First-principles data

Within LAK with a full core hole on r²SCAN geometries, an O atom (neighbours Ga at 1.86 Å (which has 4 O), Zn at 1.95 Å (4 O), In at 2.09 Å (4 O)) in InGaZnO4 quenched into the amorphous state at 270 K ps⁻¹ (pristine, quenched model 2, 1 eV broadening, energies calibrated against the measured ZnO peak) (remark: not checked against measurements; a learned potential made the glass) is found to have an O K-edge peak absorption cross section (single peak) of 1.33 Mb.